1. α-cristobalite SiO2(101) with 4.9 Si-H per nm², surface Si atom (bonded to 4 O; 1.0 Å below the surface's top heavy atom; one of 4 alike): r2SCAN+rVV10 shortest bond length Si-O 1.61 Å, longest bond length Si-O 1.62 Å